Computed values

We ran ωB97M-V//r2SCAN+rVV10 on the reaction O-Ta(NMe2)4* + OH → O-Ta(NMe2)3(OH)* + NMe2 (ligand's substitution by a radical; following O-H* + Ta(NMe2)5 → O-Ta(NMe2)4* + HNMe2; the grafted Ta is bonded to one O of the surface) on alpha-cristobalite SiO2 (101) surface, single silanol coverage 4.9 /nm² (lateral cell area of 1.63 nm²) (remark: not checked against measurements; a lower path may exist; an electron probably moves on adsorption; the saddle may be that of another motion; the surface has already gained unpaired spins) and found that its activation barrier (from the adsorbed state) is 0.87 eV and its overall barrier (largest rise from any state to a later one, desorption included) is 1.04 eV.